DFT results

silicon (100) surface, initially bare with p(2×2) buckled dimers, with 13.5 × 10¹⁴ H atoms/cm² adsorbed, removal of one surface atom as SiH4(g), simulation cell with a 1.18 nm² cross-section parallel to the surface by HSE06//r2SCAN+rVV10 (remark: not checked against measurements; a rebuilt layer, which a real surface needn't reach; an upper bound) → minimum removal energy over the sites sampled, any ligands coming from the surface -0.05 eV